Calculated properties

GFN1-xTB (tight binding) gives rhombohedral CGe₃Sn₆ in R3m, rhombohedral (P = 1.5 GPa) a volume per atom of 25.3 A^3/atom.
DFT-PBEsol gives monoclinic Al₂As₆BGaIn₂ in Cm, monoclinic a volume per atom of 22.6 A^3/atom.
PET-OMAD-S (machine-learned potential) gives BeCu2SiS4 in I-42m a volume per atom of 16.3 A^3/atom.
vdW-DF3-opt2 predicts that GeSi5C2 in Amm2 (at 1.5 GPa) has a volume per atom of 15.1 A^3/atom.
DFT-r2SCAN gives monoclinic Ge₂SnTe₃ in Cm, monoclinic a volume per atom of 30.0 A^3/atom.
DFT-PBEsol gives orthorhombic N₄TiZr₇ in Imm2, orthorhombic a volume per atom of 15.3 A^3/atom.
DFT-PBEsol gives tetragonal AgCl₄Cs₂F₂Tl in I4/mmm, tetragonal a volume per atom of 25.5 A^3/atom.
HSE06+D3(BJ) gives tetragonal Au₂BrI in P4̄2₁m, tetragonal (-0.5% strain applied along the [110] axis) a volume per atom of 28.9 A^3/atom.
SCAN+rVV10 gives rhombohedral Ga₂In₂Se₃Te in R3m, rhombohedral a volume per atom of 28.5 A^3/atom.
DFT-PBEsol predicts that tetragonal Hf₂PdPt₅ in I4/mmm, tetragonal has a volume per atom of 15.8 A^3/atom.
LDA+U predicts that tetragonal Co₂Ge₂La in I4/mmm, tetragonal has a volume per atom of 16.2 A^3/atom.
SG4 gives hexagonal N₂Ti₃Zn in P6₃/mmc, hexagonal a volume per atom of 11.7 A^3/atom.